First-principles data

Calculations on TaMoCo5Pt (P4/mmm) with MGGAC yield a magnetic moment of 0.28 μB per atom.
With DD-RSH-CAM, we obtain for ordered MgS0.25Se0.75 (Pmn2_1) a theoretical energy gap of 4.52 eV.
Calculations on CaYCu2Ga (Imm2) with r²SCAN yield an elastic-constant Debye temperature T_D of 301.5 K.
Calculations on SnGe (Amm2) (-0.5% uniaxial strain along [100]) with PBEsol (remark: doubtful) yield an elastic strain energy of 0.306 meV/atom.
With BLYP, we obtain for YO2 (P42/mnm) a formation energy per atom of -2.72 eV atom⁻¹.
Calculations on LaFeCuAl5 (Imm2) ([001], [010] shear strain component = +6.75%) with r²SCAN yield a mean nearest-neighbor separation of 2.482 Å, a d_min(La–first shell) of 3.228 Å and a maximum distance from La to its first-shell neighbors of 3.684 Å.
With LDA, we obtain for Sn3Ge7Si2 (Cm) (+2% (010) biaxial strain) a theoretical energy gap of 0.00 eV.
With rev-vdW-DF2, we obtain for PtSeBr (C2/m) (remark: doubtful: it relaxed to a cell whose proportions differ from the given one's by over 8%) a formation energy per atom of -0.34 eV atom⁻¹.
Calculations on MnFe2PtPd2 (C2/m) with PBEsol yield a formation energy per atom of -0.09 eV atom⁻¹.
Calculations on Fe2Ru9Pd (P4/mmm) with PBEsol yield a N(E) within ~0.4 eV of E_F of 1.121 states/eV per atom, a degree of spin polarisation around E_F of -6.46 % and a maximum spin magnetic moment on a single atom of 1.145 Bohr magnetons.
With r²SCAN, we obtain for InS (I4/mmm) a theoretical energy gap of 0.31 eV. As measured, InS (β, orthorhombic, Pnnm) has a band gap of 2.07 eV (indirect).
Calculations on YB (Cmcm) with r²SCAN yield a lattice parameter along the a axis of 3.561 Å, a lattice parameter b of 12.98 Å, a c-axis length of 3.195 Å, a mass per unit volume of 4.484 g/cc and a mean nearest-neighbor separation of 2.159 Å.